Within SCAN, LiB2C5N [#62] is found to have a cell volume per atom of 8.8 Å³/atom.
Within r2SCAN meta-GGA, the GeSeS2(102) surface [#19] is found to have a surface energy per unit area of 0.29 J/m2.